PBEsol+D3(BJ) predicts that Sn$_3$Pb$_5$ (space group No. 215) (remark: doubtful: it includes the strain energy of another functional's geometry) has a mixing enthalpy (reference states: Sn and Pb, both in space group Fd-3m) of 24.28 meV atom⁻¹.